Computed values

r²SCAN run on orthorhombic RbBiSbF₇ (Pmn2₁) (remark: without LO-TO splitting) finished: highest Γ-point phonon frequency = 545 cm^-1